Computed values

Task: estimate the PBE0 result for Ge2SiSn (P-4m2, No. 115) (remark: doubtful).
Answer: calculated E_g 1.27 eV